With r2SCAN, we obtain for AgGaSiO4 (I2_12_12_1, orthorhombic) (3 GPa) an average electron effective mass of 0.38 m_e.
With r2SCAN+rVV10, we obtain for TiSiC2 (P-4m2) an orientationally averaged effective hole mass (harmonic average) of 1.224 m_e, a VRH shear modulus G of 69.98 GPa, an aggregate Young's modulus Y (VRH) of 187.5 GPa, an elastic stiffness constant C11 of 378.6 GPa and an elastic stiffness constant C12 of 64.46 GPa.